Computed values

B1 titanium carbide, for T = 600 K / r²SCAN / phonon frequency below which 50% of the heat is carried: 217 cm-1 / phonon frequency below which 90% of the heat is carried: 527 cm-1
distorted perovskite strontium hafnium sulfide, for T = 600 K / r²SCAN / phonon frequency below which 50% of the heat is carried: 44 cm-1 / phonon frequency below which 90% of the heat is carried: 120 cm-1